Simulation summary

Crystal  Symmetry  System  Functional  Remark  Result
Ti-Ta-Nb-Al compound TiTa2NbAl12  Pmmm, No. 47  V_Al^0 (site 1 of 6), 32-site supercell  AM05  -  near-Fermi-level density of states (DOS, window half-width ≈ 0.4 eV) 0.366 states/eV per atom
delta′-dititanium nitride  -  (110) surface, thickness t = 4.4 Å  DFT (PBE)  -  near-Fermi-level density of states (DOS, window half-width ≈ 0.2 eV) 1.231 states/eV per atom
Ga8Se5S3  -  sheet  DFT (PBEsol)  doubtful  m_h* (harmonic average over directions) 3.577 m₀
Ge2SSe  P21/m  sheet, 1 layer  DFT (LDA)  -  cleavage energy E_cl 0.52 J/m2
Hf3Ge3N8  Imm2, No. 44  -  DFT (PBEsol)  -  ΔH_f -0.75 eV/atom
PtPdBrCl3  -  sheet  SevenNet-0 (machine-learned potential)  doubtful: it relaxed to a cell whose proportions differ from the given one's by over 8%  ΔH_f -0.46 eV/atom
beryllium zinc selenide (BeZnSe2)  R3m, No. 160  -  DFT (PBEsol)  -  calculated maximum bandgap in the neighbourhood of the Fermi energy 2.222 eV; calculated electronic gap between occupied and empty levels 2.222 eV
niobium diselenide (NbSe2)  P63/mmc, No. 194  sheet, number of layers: 1  DFT (LDA)  doubtful: it includes the strain energy of another functional's geometry  ΔH_f -0.82 eV/atom
Si3Ge  P-4m2, No. 115  -  DFT (PBEsol)  -  maximum zone-centre vibrational frequency of the computational cell 486.0 cm-1
Nb3Ta3CP5  R32, No. 155  -  PET-OMat-S (machine-learned potential)  -  bulk modulus B_0 145 GPa
GeSi7  C2/m, No. 12  -  DFT (r2SCAN)  -  a 25.33 Å; lattice parameter b 3.866 Å; unit-cell edge length c 6.691 Å; crystallographic density D_x 2.739 g/cc; nearest-neighbor distance averaged over all atoms 2.357 Å; conventional unit-cell parameter β 95.03 deg
CoCuSi2  Pmn21  -  PET-OMat-S (machine-learned potential)  doubtful: it relaxed to a cell whose proportions differ from the given one's by over 8%  volume 12.5 Å³/atom